When an O atom (bonded to 2 In and 1 Ga; to 2 In and 2 Ga without the defect; 3.15 Å from the defect) at interstitial H (charge +1; as a hydroxyl; nearest metals Zn at 2.5 Å, Ga at 2.5 Å, Zn at 2.5 Å, Ga at 2.7 Å and Zn at 3.0 Å) in low-density non-crystalline InGaZnO4 (mass density 5.53 g/cm³) is calculated with r2SCAN (remark: not checked against measurements; a learned potential made the glass; without the cell's charged background, about 0.2 eV higher per unit of positive charge; with the core hole its sign may differ), the initial-state chemical shift of the O 1s binding energy from its mean in the defect-free film is 0.38 eV and the O 1s binding energy shift in the initial-state approximation, relative to the same atom without the defect is 0.05 eV.